When O vacancy with 2 added H atoms near the monoclinic HfO$_{2}$(001)/amorphous SiO$_{2}$ interface (d = 0.2 Å from interface 1 into m-HfO$_{2}$) is calculated with HISS (remark: one site in one model; a nearby site is lower; a lower state of another sort isn't counted; includes a wider rearrangement of the stack; the same calculation in HSE06 missed its lab check), the transition level above valence band of monoclinic HfO2 (+2/0) is 4.10 eV.

We ran RPBE on Cu at the Σ3 (111)[1$\bar{1}$0] symmetric tilt grain boundary of bcc Ta (area per solute atom of 0.76 nm²) (remark: the same calculation in r2SCAN missed its lab check) and found that its segregation energy from a substitutional site in bulk Ta (negative if bound) (most stable site) is -1.18 eV.

When layered hexagonal (held flat) ZnO with Na on 4.17% of the cation sites and In on 4.17% of the cation sites (stress-free, one quasi-random Zn44Na2In2O48 cell) is calculated with r2SCAN (remark: not checked against measurements), the energy relative to the wurtzite phase is 96.0 meV per formula unit.

We ran RPBE//r2SCAN+rVV10 on 3.7 HBr nm⁻² on initially bare 4H-SiC(11$\bar{2}$0) (in-plane supercell area: 1.07 nm2) (remark: r2SCAN+rVV10 missed its lab check on level shifts) and found that its shift of the vacuum level from the unmodified surface (against the potential deep in the slab) is 0.30 eV.

When an O atom (neighbours Ga at 1.94 Å (which has 5 O), Ga at 2.06 Å (5 O), In at 2.23 Å (5 O), In at 2.37 Å (6 O)) in amorphous mixed oxide of indium, gallium and zinc in the atomic proportions 2:3:1 (defect-free, melt-quenched sample 8, broadened by 1 eV, energy scale aligned to the experimental peak of ZnO) is calculated with r2SCAN with half a core hole (remark: such values missed their lab check; a learned potential made the glass), the onset of the O K-edge absorption (where the cross-section reaches 0.25 Mb) is 531.96 eV, the centroid of the O K-edge absorption (over 528 to 548 eV) is 538.73 eV, the peak energy of the O K-edge absorption (1st of 3 peaks) is 534.2 eV, the peak energy of the O K-edge absorption (2nd of 3 peaks) is 536.2 eV and the peak energy of the O K-edge absorption (3rd of 3 peaks) is 540.8 eV.

When lithium niobate (space group R3c) (isostructural with LiNbO$_{3}$, stretched biaxially to equal strains in the (11$\bar{2}$0) plane, thickness free to change) is calculated with r2SCAN, the volume change (at 0.8% biaxial strain) is 1.1 %, the volume change (at 2% biaxial strain) is 2.8 %, the volume change (at 4% biaxial strain) is 5.8 % and the volume change (at 6% biaxial strain) is 9.0 %.

When the band of the W-F stretch of F bonded to W (one mode per cell) at the reacting site after the step WF6 → WF5* + F* on (2×2)-O/Ru(0001), 0.25 ML in hcp hollow sites (slab model with a cell area of 1.0 nm²) is calculated with rev-vdW-DF2 (remark: not checked against measurements; the product may have lower forms), the infrared intensity (per cell, field normal to the surface) is 23 km/mol.

We ran r2SCAN molecular dynamics on the recoil ejection of Br from the surface of hydroxylated monoclinic HfO2(001), with 7.6 bridging OH per nm², then modified (OH replaced by Br: 0.9 per nm²) (single recoil event of 5.766 eV, outermost Br knocked outward at 0° to the surface normal, 1 Br-Hf bond to the substrate, 1.06 nm² supercell at 0 K) and found that its rise of the Br (at 14.8 fs) is 0.54 Å, its rise of the Br (at 28.3 fs) is 1.01 Å, its rise of the Br (at 43.3 fs) is 1.50 Å, its rise of the Br (at 59.8 fs) is 2.01 Å and its rise of the Br (at 77.8 fs) is 2.52 Å.

We ran r2SCAN with HSE06 band edges on a Pt dopant on an Al site in Al$_{3}$InP$_{4}$ (space group P$\bar{4}$3m) (ordered alloy, at the chemical-potential limit that minimizes the defect formation energy, μ_Pt = -1.34 eV and μ_Al = -0.98 eV referenced to the elements) (remark: the defect may not keep this charge in a larger cell; not checked against measurements) and found that its formation energy with Fermi level at valence band top (charge +3) is 2.35 eV.

We ran HISS on Pt on Si's site next to interstitial O in diamond cubic Si (space group Fd-3m) (net spin 0 μB at charge 0 and 1 μB at charge -1) (remark: from an extrapolated curve; such barriers missed their lab check, and real ones can be far lower) and found that its classical capture barrier from the configuration-coordinate curves (hole capture at charge -1) is 1.75 eV.

When the ligand transfer F* + AlCl3 → Cl* + AlFCl2, which hands Cl to the added Al atom (originally bonded to 5 F) on α-AlF$_{3}$(01$\bar{1}$2) with one extra AlF$_{3}$ formula unit (in-plane supercell area: 1.92 nm2) is calculated with r2SCAN+rVV10, the length of the new Cl-Al bond in the product is 2.06 Å.

When the band of the Mo-O stretch of O bonded to Mo (one mode per cell) at the reacting site after the step O-MoOCl3* + H2S → O-MoOCl2(SH)* + HCl (earlier: MoOCl4 binds at O-H and loses Cl as HCl) on α-cristobalite SiO$_{2}$(101) surface with 4.9 single silanol groups per nm² (slab model with a cell area of 1.6 nm²) is calculated with PBEsol (remark: the product may have lower forms), the mean length of the stretching bonds is 1.664 Å.

We ran rev-vdW-DF2 on the reaction Rh(C2H4)2(acac)* → Rh(C2H4)2* + acac* on Rh(111) precovered with 10.2 Si per nm² (1.57 nm² cell, acac: acetylacetonate) (remark: this method missed its lab check on clean surfaces' barriers; the saddle has no imaginary mode on a rigid slab; the surface itself rearranges) and found that its energy of the transition state relative to the gas-phase reactant is -3.61 eV.

We ran BEEF-vdW on rev-vdW-DF2 geometries on an ordered monolayer of the thiol C11H24S (R-SH → RS* + ½ H2, R = undecyl) on pristine Ir(111) (3.93 molecules/nm², 1 per cell) (remark: not checked against measurements; a thicker slab probably binds a little more strongly) and found that its reaction energy per molecule (from the uncoated surface and the gas, negative if favourable) is -2.05 eV.

We ran HSE06 on W on C's site in C (space group Fd-3m) (charge -1, spin 1/2, about D2d symmetry, nucleus: C with 4 C at 1.52 to 1.54 Å, 5.06 Å from the atom with the most spin, mean of 4 alike) and found that its isotropic ¹³C hyperfine coupling a is 3.37 MHz, its axial ¹³C hyperfine coupling b (A∥ = a + 2b) is 0.15 MHz and its net spin on the atom (in its Voronoi cell) is 0.002 electrons.

We ran PBEsol ΔSCF on r2SCAN+rVV10 geometries on a C atom (in a molecule with no bond to the surface; bonded to 3 H and N; one of 2 alike) of intact adsorbed SiMe3(NMe2) on hydroxylated α-Al2O3(0001), with 15.3 bridging OH per nm² (coverage 0.73 per nm²) (remark: its lab check passed, but had no case like this) and found that its core-level C 1s binding energy (from the vacuum level of the adsorbate-free surface, calibrated to one measured line) is 290.36 eV.

When a Zn–B defect pair (Zn$_{\mathrm{Ga}}$–B$_{\mathrm{Ga}}$) in gallium arsenide (charge -1, Cs symmetry, local vibrational mode: the 2nd highest of 3) is calculated with PBEsol at r2SCAN's lattice, the harmonic wavenumber (64-site cell, one k-point) is 501 cm-1.

When an O atom (bonded to 2 In and 1 Zn; to 2 In and 2 Zn without the defect; 2.95 Å from the defect) at an O vacancy holding two H (charge +2; as one H on metal and a hydroxyl; the missing O was bonded to 3 In and 1 Zn; nearest metals In at 2.1 Å, In at 2.1 Å, In at 2.6 Å, Zn at 2.9 Å and In at 3.2 Å) in amorphous oxide of In and Zn in the atomic ratio 2:1 is calculated with r2SCAN (remark: not checked against measurements; a learned potential made the glass; without the cell's charged background, about 0.2 eV higher per unit of positive charge; with the core hole its sign may differ), the initial-state O 1s binding-energy shift (relative to its element's mean in the defect-free film) is -0.26 eV and the initial-state O 1s binding-energy shift (relative to the same atom without the defect) is -0.17 eV.

When a Zn atom (neighbours O at 1.87, 1.92, 2.02 and 2.08 Å; nearest metal Zn at 2.69 Å; 2.59 Å from the defect) at interstitial H (charge +1; as a hydroxyl; nearest metals Zn at 2.3 Å, Zn at 2.4 Å, Zn at 2.4 Å, Zn at 2.6 Å and Ga at 3.6 Å) in amorphous oxide of Ga and Zn in the atomic ratio 1:1 is calculated with HSE06 on r2SCAN geometries (remark: such values missed their lab check; a learned potential made the glass), the quadrupole coupling C_Q of ⁶⁷Zn is 20.7 MHz and the field-gradient asymmetry η is 0.80.

We ran r2SCAN on a Pt dopant on a Nb site in niobium trialuminide (space group I4/mmm) (remark: not checked against measurements) and found that its solution energy (against bulk Pt and bulk Nb) is 0.54 eV.

We ran HSE06 on r2SCAN geometries on a Ga atom (bonded to 4 O at 1.82 to 1.86 Å) (the 3rd highest in coupling of 3 such) in amorphous mixed oxide of indium, gallium and zinc in the atomic proportions 1:4:1 (non-defective cell, melt-quench realization 3) (remark: such values missed their lab check; a learned potential made the glass) and found that its quadrupole coupling C_Q of ⁷¹Ga is -8.0 MHz.

When the reaction GeCl3* → GeCl2* + Cl* (decomposition of an adsorbed fragment; the group's Cl moves to a surface Ge atom that is two bonds from its site, and its Ge atom bonds to a surface Ge atom that is two bonds from its site) at the two atoms of one dimer (Ge-GeCl3 and Ge-Cl) on otherwise clean Si(001)-2×1, with its top layer of Ge (2.36 nm² cell) is calculated with rev-vdW-DF2//r2SCAN+rVV10 (remark: not checked against measurements), the reaction energy (to the product, at the best site found) is -0.37 eV.

We ran LAK on r2SCAN geometries on an O atom (neighbours In at 2.10 Å (which has 5 O), In at 2.10 Å (4 O), In at 2.26 Å (5 O), In at 2.34 Å (5 O); 2.89 Å from the defect) at an O vacancy holding one H (charge 0; as H on metal; the missing O was bonded to 4 In; nearest metals In at 2.4 Å, In at 2.5 Å, In at 2.5 Å, In at 2.5 Å and In at 2.6 Å) in amorphous In$_{2}$O$_{3}$ (a-In$_{2}$O$_{3}$) (remark: not checked against measurements; a learned potential made the glass; it may ionize in a larger cell; this form is never the stable one in HSE06) and found that its isotropic ¹⁷O hyperfine coupling is -52.9 MHz, its principal ¹⁷O hyperfine value (smallest in size) is -44.1 MHz, its principal ¹⁷O hyperfine value (middle in size) is -44.4 MHz and its principal ¹⁷O hyperfine value (largest in size) is -70.2 MHz.

We ran PW6B95-D3(BJ)//ωB97X-D3(BJ) on the gas-phase abstraction Hf(N(CH3)2)3Cp + CH3 → Hf(CH3NCH2)(N(CH3)2)2Cp + CH4 (remark: the same calculation in ωB97M-V missed its lab check on activation energies) and found that its activation enthalpy at 298 K (from separated reactants, doublet path) is 15.2 kJ/mol.